Task: estimate the LAK ΔSCF on r2SCAN geometries result for a Pt atom (bonded to 1 H at 1.58 Å and 9 Pt at 2.68 to 3.08 Å; bonded to the added H; in the electrode's outer plane) at H on O's site (1.7 Å into the monoclinic HfO2(010) from the electrode's outer plane) in a stack of monoclinic HfO2(010) between Pt(111) electrodes (remark: atoms' shifts narrowly missed their lab check; one small model of the interface).
Answer: ΔBE of Pt 4f (reference: mean line inside the electrode, defect absent) 0.80 eV